| Compound | Space group | System | Method | Remark | Result |
|---|---|---|---|---|---|
| Ti4RuIrSi4 | C2/m | - | LAK | doubtful: it includes the strain energy of another functional's geometry | energy of mixing from Ti2IrSi2 and Ti2RuSi2 in the Immm structure -0.365 meV/atom |
| BSH | P2_1/m | at the lattice parameters of BSF | LDA | - | calculated band gap 3.14 eV |